DFT results

Calculations on a Ge atom occupying a C lattice site in 4H-silicon carbide [No. 186] (4H polytype, hexagonal C site, neutral charge state, defect concentration 1 × 10²⁰ cm⁻³, orientationally averaged) with r2SCAN + T-matrix and Boltzmann transport (remark: this method missed its lab check) yield a lattice thermal conductivity at 300 K (with only the defect's mass change) of 201 W/(m K) and a lattice thermal conductivity at 300 K (with only the defect's force-constant change) of 307 W/(m K).